Calculated properties

Calculations on Ba2Fe2GeO7 (space group P21) with r2SCAN+U yield a B0 of 83 GPa.

Calculations on KNaLi2Mg2Si2S8 (space group Pca21) with r2SCAN+rVV10 yield a formation energy from the elements of -1.33 eV atom⁻¹.

Calculations on Sr3Ti3O8 (space group #47) with r2SCAN yield a G-modulus of 100 GPa and a modulus of elasticity of 249 GPa.

Calculations on Cs2MgCdBr6 (space group #225) (temperature: 600, bands: hse06, doping: 21) with Boltzmann transport at a constant relaxation time (r2SCAN's bands fitted to HSE06's, with spin-orbit coupling) yield a power factor S²σ at optimal electron doping at 600 K for a relaxation time of 10 fs of 5.6 μW/(cm K²), a maximum n-type power factor along the best axis at 600 K (τ = 10 fs) of 5.6 μW/(cm K²), a peak σS² along the most favorable axis relative to σS² along the least favorable axis at equal n-type doping (600 K) of 1.0, a thermopower at 600 K for hole doping of 10²¹ cm⁻³ within the constant scattering time approximation of 154 μV/K, a hole transport effective mass at 600 K and a carrier density of 10²¹ cm⁻³ of 2.32 m₀ and a Nv*K* at 600 K for a hole density of 10²¹ cm⁻³ of 1.6.

With r2SCAN+DMFT at 600 K with no U on the anions and a fixed double counting, paramagnetic, from the conductivity under 0.5 eV, we obtain for Mn3Co3Sb4Te2 (space group #164) (double counting: fixed, bands: r2scan, kelvin: 600, wavelength: 5000) an effective plasma frequency ωp from the DMFT optical spectral weight below 0.5 eV of 3.55 eV.

With r2SCAN+rVV10, we obtain for AlN (space group #225) a largest eigenvalue of κ_lat (r2SCAN, phonon BTE, T = 300 K) of 79.38 W m-1 K-1.

In the lab, MoO3 (orthorhombic, Pnma) shows a cohesive energy of 2136 kJ/mol (atomization energy at 0 K). In the lab, MoO3 (rhombic, Pnma) shows a density of 4.7 g/cm³. With r2SCAN, we obtain for MoO3 (space group #26) a crystallographic density Dx of 4.37 g cm⁻³ and an energy of cohesion of 5.59 eV atom⁻¹.

With r2SCAN, we obtain for CdIn2SnP4 (space group I-42m) a G-modulus of 33 GPa and a modulus of elasticity of 85 GPa.

Calculations on ScGaO3 (space group C2/m) (temperature: 300, grain: 20) with r2SCAN yield a κL,c(300 K) from DFT (r2SCAN) + phonon BTE of 18.36 W m-1 K-1.

Calculations on Cu2TiTe3 (space group Imm2) with r2SCAN+rVV10 yield a magnetic moment per atom of 0.00 μB/atom.

With r2SCAN, we obtain for LaIrPt2Si (space group P4mm) a G-modulus of 67 GPa and a modulus of elasticity of 177 GPa.

Measurements on Mg2SiO4 (Imma) find a density of 3.44 g/cm³ (β, polycrystal, 298 K, hot-pressed specimen). With r2SCAN, we obtain for wadsleyite (Mg2SiO4) (space group Imma) a crystallographic density Dx of 3.47 g cm⁻³, a signed distance to the hull of all other phases (positive above) of 38 meV/atom and an energy of cohesion of 5.82 eV atom⁻¹.

With r2SCAN+rVV10, we obtain for PbZnO2 (space group #63) a mean free path above which phonons carry half of the heat at 300 K (Boltzmann transport, r²SCAN) of 30.9 nm and a 4-phonon to total scattering rate ratio for heat-carrying modes (phonon BTE, r2SCAN, 300 K) of 12.2 %.

Calculations on Th4OsCSb2 (space group #164) with r2SCAN yield a B0 of 100 GPa.

With r2SCAN+rVV10, we obtain for Sn3SbTe2(01-11) (space group #164) a work function Φ of 4.54 eV.

With HSE06, we obtain for PtInAs (space group #216) a calculated E_gap of 0.00 eV.

With PBEsol, we obtain for TaWN2 (space group P-6m2) a crystallographic density Dx of 15.79 g cm⁻³, a signed distance to the hull of all other phases (positive above) of 160 meV/atom and a DOS at the Fermi level of 0.40 per eV per atom.

Calculations on Gd2Mn2Ni5Cu3 (space group #63) with PBEsol yield an average current spin polarisation with electron–phonon scattering alone of -65 %, a phonon-limited current spin polarization P, maximized over direction of 79 %, an abs(mean current spin polarization), e–ph scattering only of 65 % and an electron-phonon resistivity at 300 K along the direction of highest conductivity of 24.05 μΩ·cm.

With r2SCAN, we obtain for BaAg (space group #63) a width of the spectral range with hyperbolic behavior of 0.00 eV, a C* (CIE L*C*h) of 7, a lightness L* of 76, an a* (redness/greenness) of 1, a CIELAB b* of 7 and a smallest principal value of ħω_p of 2.99 eV.

As measured, HfO2 (phase not stated) has a static permittivity of 25 (bulk value). With PBE0, we obtain for HfO2 (space group C2/m) a static dielectric constant κ of 20.1.

With r2SCAN, we obtain for Zr6ON2(101) (space group #58) a surface formation energy of 2.22 J/m2.

Calculations on MoO2 (space group P31m) with HSE06 yield a calculated E_gap of 2.21 eV.

With r2SCAN, we obtain for the (311) surface of Ir6Zn2B (space group Fm-3m) a work function Φ of 5.04 eV.

With r2SCAN, we obtain for Ni3InN (space group Pm-3m) a B0 of 203 GPa.

Calculations on Li2W4O8I3Br7 (space group #2) with Boltzmann equation in r2SCAN+rVV10 yield a relative coherence contribution to the lattice thermal conductivity at 300 K (BTE, r2SCAN) of 10.00 %, an average relative linewidth ⟨Γ/ω⟩ at 300 K from the r2SCAN phonon Boltzmann equation of 2.10 % and an average lattice thermal conductivity at 300 K (r2SCAN+rVV10) of 3.09 W m-1 K-1.

Calculations on Ta2As (space group #129) with r2SCAN+rVV10 yield a ratio of the second-largest to the largest principal plasma energy of 1, a planar-surface αs of 44 %, a light transmittance τv of a layer of thickness 10 nm under daylight illumination of 20 %, a plasmonic quality factor −ε1/ε2 at 633 nm of 0.00, a 633 nm reflectivity of 51 % and a reflectance difference between polarizations at 633 nm of 2 points.

Calculations on FeCo4RuBe24Al4Si2 (space group #156) with r2SCAN yield a formation energy from the elements of -0.31 eV atom⁻¹.

Calculations on PrRu4B4(210) (space group #86) with LDA yield a surface formation energy of 2.60 J/m2.

Calculations on Cs6ZnTl6Ge6(01-12) (space group #166) with r2SCAN yield a surface formation energy of 0.18 J/m2.

Calculations on RbSrBiO3 (space group #198) with DD-r2SCANH with spin-orbit coupling yield a calculated E_gap of 6.18 eV.

With r2SCAN+rVV10, we obtain for Lu2ZnS4 (space group #164) a B0 of 77 GPa.

Calculations on ThRuAsO (space group #129) with anisotropic Eliashberg theory in PBEsol yield a superconducting transition temperature from anisotropic Eliashberg theory of 8.6 K.